First-principles data

r2SCAN+rVV10 predicts that Al2SbP (P-4m2) has a distance to the next valence band of 0.00 eV. r²SCAN predicts that the hafnium iron phosphide Hf3Fe5P4 (Pm) has a mean Bader basin volume (Hf) of 12.5 Å³, a mean Bader basin volume (Fe) of 11.4 Å³ and a mean Bader basin volume (P) of 16.4 Å³. r²SCAN predicts that the Co-Ni compound Co5Ni2 (C2/m) (remark: metallic, and in good metals electrons carry most of the heat) has a bulk over shear modulus of 2.31, a longitudinal sound speed of 6.16 km/s, a transverse sound speed of 3.23 km/s, a mean sound speed of 3.61 km/s, a Debye temperature of 488 K and a minimum lattice thermal conductivity of 1.4 W/(m K). r2SCAN shifted to the HSE06 gap predicts that BaAg2F6 (C2/c) has an onset of direct absorption at 1 per μm of 3.11 eV, a theoretical onset above band gap of 0.05 eV, an onset of direct absorption at 10 per μm of 3.11 eV, a direct absorption at 589 nm of 0.00 per μm and an efficiency of an ideal solar cell 0.5 μm thick by direct absorption of 1.8 %. r²SCAN gives the cesium lanthanum plutonium oxide Cs4La3PuO8 (R-3m) an electron density of states mass of 0.63 m_e, an effective density of conduction states at 300 K of 1.3e+19 per cm³, a distance to the next conduction band of its spin of 0.00 eV, a distance to the conduction bottom of the other spin of 0.03 eV, a hole density of states mass of 8.3 m_e and an effective density of valence states at 300 K of 6e+20 per cm³. r2SCAN+SOC predicts that C12H20N6O8S2Zn (C2/m) has a valence spin splitting of 0.00 meV, a valence spin splitting coefficient α of 0.00 eV Å, a conduction spin splitting of 0.00 meV and a conduction spin splitting coefficient α of 0.00 eV Å. r²SCAN predicts that the barium iridium tin antimonide BaIr2SnSb (P21/m) has a unscreened plasma energy of free electrons of 3.50 eV, a least unscreened plasma energy over polarisations of 2.21 eV, a lowest plasmon of 12.12 eV, a plasmonic quality −ε1/ε2 at 633 nm of 0.22, a sunlight absorbed by an opaque piece of 42 % and a daylight through a 10 nm film of 32 %. HSE06 gives BaCa2(AsO4)2 (R-3) a theoretical least direct gap of 6.09 eV and a theoretical band gap with spin-orbit coupling of 5.98 eV. r2SCAN shifted to the HSE06 gap predicts that Cu2HfTe2Se (C2/m) has a refractive index at long wavelengths of 3.50, an electronic permittivity of 12.3, a refractive index at 589 nm of 3.94, a birefringence at long wavelengths of 0.120, a birefringence at 589 nm of 0.502 and an onset of direct absorption at 1 per μm of 0.89 eV. r²SCAN gives the Sc-Pd-In compound Sc2Pd2In (P4/mbm) a quadrupole coupling size (Pd) of 179 MHz, a highest NQR line (Pd) of 53.6 MHz, a field gradient Vzz (In) of 11.2 ×10²¹ V/m², a field gradient's asymmetry (In) of 0.00, a quadrupole coupling size (In) of 209 MHz and a highest NQR line (In) of 34.9 MHz. r²SCAN gives the V-Mn-Ru compound V5MnRu2 (I4/mmm) a log moment slope with log volume of 15.7 and a hydrostatic bulk modulus of 146 GPa. r2SCAN+rVV10 predicts that the mercury cadmium zinc selenide Hg2Cd2ZnSe5 (I-4m2) has a field gradient Vzz (Cd) of -1.35 ×10²¹ V/m², a field gradient's asymmetry (Cd) of 0.49, a field gradient Vzz (Zn) of 2.54 ×10²¹ V/m², a field gradient's asymmetry (Zn) of 0.00, a quadrupole coupling size (Zn) of 7.49 MHz and a highest NQR line (Zn) of 2.25 MHz. r2SCAN+U gives andrémeyerite (BaFe2Si2O7) a mean Bader basin volume (Ba) of 24.9 Å³, a mean Bader basin volume (Fe) of 11.5 Å³, a mean Bader basin volume (Si) of 2.8 Å³ and a mean Bader basin volume (O) of 15.5 Å³. HSE06 gives Rb3LaTb2Se6 (C2/m) (remark: 4f levels left out) a theoretical least direct gap of 3.20 eV. r²SCAN predicts that K2GaB5O10·4H2O (C2221) has an electron effective mass of 0.59 m_e. r²SCAN predicts that the iron iridium gallium germanide Fe4Ir2GaGe (P-4m2) (remark: metallic, and in good metals electrons carry most of the heat) has a bulk over shear modulus of 3.62, a longitudinal sound speed of 4.78 km/s, a transverse sound speed of 2.15 km/s, a mean sound speed of 2.42 km/s, a Debye temperature of 307 K and a minimum lattice thermal conductivity of 0.92 W/(m K). r²SCAN predicts that Sm4O4Se3 (Amm2) has an electrons per atom (filled shells, Sm 5d) of 1.4, a band centre from the valence band top (filled shells, Sm 5d) of -3.51 eV, an electrons per atom (filled shells, O 2p) of 4.9, a band centre from the valence band top (filled shells, O 2p) of -3.29 eV, an electrons per atom (filled shells, Se 4p) of 4.5 and a band centre from the valence band top (filled shells, Se 4p) of -2.34 eV. r²SCAN gives LaPtCu (P-6m2) a shear modulus of 17.2 GPa, a Young's modulus of 48.6 GPa, a Poisson ratio of 0.42, a density of 10.2 g/cm³, a hydrostatic bulk modulus of 92.4 GPa and a universal anisotropy index of 1.7. r²SCAN predicts that BaPd2Zn9 (I41/amd) has a states at the Fermi level of 0.52 per eV per atom. r2SCAN+rVV10 gives ClF3 (Pnma) a theoretical band gap of 3.22 eV. r²SCAN gives the barium chromium sulfide Ba3CrS5 (P63/mcm) a bulk modulus of 46 GPa. r²SCAN gives the uranium hafnium zirconium nitride U3HfZr2N6 (C2/m) a volume of 13.3 Å³/atom. r²SCAN gives the Ti-Al-Sn compound Ti4AlSn (C2/m) a mean interband ε2 from 800 to 2500 nm of 32. r²SCAN gives LaIrSiH (P4/nmm) an interband ε2 (3 eV) of 9.4 and an interband ε2 (5 eV) of 7.1. r²SCAN predicts that the Sc-Ni compound Sc3Ni4 (R-3) has an electrons per atom (filled shells, Sc 3d) of 1.9, a band centre from the Fermi level (filled shells, Sc 3d) of -2.26 eV, an electrons per atom (filled shells, Ni 3d) of 8.9 and a band centre from the Fermi level (filled shells, Ni 3d) of -1.94 eV. r2SCAN+rVV10 predicts that C18H10Cl2N4O4 (P-1) has an electron effective mass of 2.20 m_e. r2SCAN+U predicts that the indium vanadium molybdenum oxide InVMo2O8 (P-3m1) has a density of 3.96 g/cm³. r²SCAN predicts that BaMg2Ag2 (I4/mmm) has a volume of 26.6 Å³/atom. r²SCAN predicts that the Mo-Ru compound MoRu2 (P63/mmc) has a width of hyperbolic range of 0.00 eV and a mean interband ε2 from 800 to 2500 nm of 89. r²SCAN gives NdCoH6 (R-3m) a nearest neighbours (Co–H) of 1.51 Å and a nearest neighbours (Nd–H) of 2.46 Å. r²SCAN gives Al2CO (P-4m2) a field gradient Vzz (O) of -2.55 ×10²¹ V/m², a field gradient's asymmetry (O) of 0.00, a quadrupole coupling size (O) of 1.58 MHz and a highest NQR line (O) of 0.474 MHz. r²SCAN predicts that the lithium gold vanadium oxide Li2AuVO2 (P-3m1) has a states at Fermi level with spin-orbit coupling of 0.33 per eV per atom.